rhombohedral TlPF6 (thallous hexafluorophosphate) (R-3) | GGA-PBEsol | bulk modulus: 14 GPa
monoclinic TlK2RbI4 (P2/m) | WC (remark: doubtful) | mean electron effective mass: 0.50 electron masses
orthorhombic AlGa2InAs4 (Pmm2), biaxial ε∥ = +0.8%, (001) plane | GGA-PBEsol | computed band gap: 0.40 eV
TiSi4C5 (I-4m2) | TASK | computed band gap: 1.54 eV
hexagonal Cu2Si (P-62m) | PET-MAD-S 1.6 (machine-learned potential) (remark: without LO-TO splitting) | highest zone-center phonon frequency: 335 cm⁻¹
tetragonal IrLaCa2Ba (P4/mmm) | optB88-vdW | volume: 36.3 Å³ per atom
tetragonal AlP (aluminum monophosphide) (P42/mnm), under uniaxial strain of +3% in the [001] direction | r²SCAN | energy relative to the unstrained cell: 7.949 meV/atom | uniaxial stress, positive in tension: 3.943 GPa
monoclinic Sn2O3 (ditin trioxide) (P21/c), biaxial ε∥ = -2.25%, (001) plane | PET-OMAD-S (machine-learned potential) | energy relative to the unstrained cell: 8.399 meV/atom | mean in-plane stress, positive in tension: -4.454 GPa